Calculated properties

compound; space group; case; method; remark; result
monoclinic HfO2; P21/c; Ti on Hf's site next to interstitial F; HSE06; "the host may rearrange around Ti_Hf–F_i(0); Ti_Hf–F_i can rearrange into a lower defect; F_i(+1) can rearrange into a lower defect; F_i can rearrange into a lower defect"; E_b for Fermi level at the host's own trapped hole's level (energy released on pairing) -0.39 eV
monoclinic zirconia; P21/c; nearest-neighbor C_{O}–Hf_{Zr} pair; PBE0; the host may rearrange around C_O(+4); E_b for C_{O}^{+4} + Hf_{Zr}^{0} → (C_{O}–Hf_{Zr})^{+4} (energy released on pairing) -0.02 eV
sapphire (alumina); -; nearest-neighbor C_{Al}–Ga_{Al} pair; HSE06; "C_Al–Ga_Al(-5) can rearrange into a lower defect; C_Al–Ga_Al(-5) has rearranged away from the named sites; the host may rearrange around C_Al–Ga_Al(-5); some electrons of C_Al–Ga_Al(-5) may be the host's own; C_Al–Ga_Al(-5) may not be converged; the host may rearrange around C_Al(-3); some electrons of Ga_Al(-2) may be the host's own"; E_b for C_{Al}^{-3} + Ga_{Al}^{-2} → (C_{Al}–Ga_{Al})^{-5} (energy released on pairing) 1.59 eV
α-quartz SiO2; P3221; B on Si's site next to interstitial H; HSE06; -; "E_b for Fermi energy at the valence band edge (energy released on pairing) 0.23 eV; E_b for Fermi energy at mid-gap (energy released on pairing) 2.28 eV; E_b for neutral defects (energy released on pairing) 5.96 eV"